r2SCAN predicts that an interstitial beryllium atom in delta-SrSiO3 has a volume that one added Be atom takes up of 24.6 Å³ and a change of the cell's net moment with one Be atom added of 0.00 μB.
r2SCAN gives an interstitial beryllium atom in ordered In0.75Al0.25N (No. 8) a volume that one added Be atom takes up of 12.7 Å³ and a change of the cell's net moment with one Be atom added of 0.00 μB.
r2SCAN predicts that an interstitial beryllium atom in ordered In0.5Ga0.5O (No. 166) has a volume that one added Be atom takes up of 21.1 Å³ and a change of the cell's net moment with one Be atom added of 0.00 μB.
r2SCAN predicts that an interstitial beryllium atom in CoP3 skutterudite has a volume that one added Be atom takes up of 5.3 Å³ and a change of the cell's net moment with one Be atom added of 0.00 μB.